ordered Bi2Te1.5S1.5 (R3m) (temperature: 600, bands: hse06, doping: 20) was studied in Boltzmann transport at a constant relaxation time (r2SCAN's bands fitted to HSE06's, with spin-orbit coupling), where its thermopower at 600 K for hole doping of 10²⁰ cm⁻³ within the constant scattering time approximation equals 117 uV/K, its hole conductivity effective mass m*_c (p = 10²⁰ cm⁻³, T = 600 K) equals 1.05 m₀, its complexity factor (p-type, 10²⁰ carriers/cm³, 600 K) equals 0.4, its p-type PF_max (600 K, τ = 10 fs) equals 3.8 μW/(cm K²), its doping-optimized p-type power factor along the most favorable axis at 600 K for a 10 fs scattering time equals 5.8 μW/(cm K²) and its p-type PF_best/PF_worst at 600 K and the optimal doping for the best axis equals 48.1.